Computed values

Si (silicon), H in an interstitial position next to a single vacancy, charge -1, spin 1, about C3v symmetry, nucleus: Si with 4 Si at 2.36 to 2.37 Å, 3.98 Å from the atom with the most spin, mean of 6 alike / PBEsol on HSE06 geometries (remark: the ground state is unsure) / Voronoi atomic spin population ρ: 0.031 electrons
β-Si3N4 (P63/m), Ti on Si's site, charge -1, spin 1/2, about Cs symmetry, nucleus: Si with 4 N at 1.68 to 1.76 Å, 3.0 Å from the atom with the most spin, mean of 2 alike / DD-PBE0 on HSE06 geometries / Voronoi atomic spin population ρ: 0.013 electrons
4H-silicon carbide, O on the C site, 4H polytype, charge +1, spin 1/2, on the hexagonal site of C, about Cs symmetry, nucleus: C with 4 Si at 1.88 to 1.89 Å, 4.59 Å from the atom with the most spin / r2SCAN on HSE06 geometries / Voronoi atomic spin population ρ: 0.017 electrons
monoclinic hafnium oxide (P21/c), Y on the Hf site, charge +1, spin 1, about C1 symmetry, nucleus: Hf with 7 O at 2.04 to 2.18 Å, 3.82 Å from the atom with the most spin / PBEsol on HSE06 geometries (remark: a lower, rearranged state exists) / Voronoi atomic spin population ρ: -0.015 electrons
monoclinic zirconia, Fe on the Zr site, charge -1, spin 5/2, about C1 symmetry, nucleus: Fe with 6 O at 1.96 to 2.34 Å, part of the defect and with the most spin / DD-PBE0 on HSE06 geometries / Voronoi atomic spin population ρ: 4.271 electrons
quartz (silica) (P3221), O vacancy next to Sn on the Si site, charge -1, spin 1/2, about C1 symmetry, nucleus: Sn with 3 O at 2.02 to 2.04 Å, part of the defect and with the most spin / HSE06 / Voronoi atomic spin population ρ: 0.351 electrons / s-projected spin magnetization within the atom's PAW sphere: 0.168 electrons / PAW-sphere p spin population of the atom: 0.091 electrons / d-projected spin magnetization within the atom's PAW sphere: 0.028 electrons / f component of the site's PAW-sphere spin magnetisation: 0.004 electrons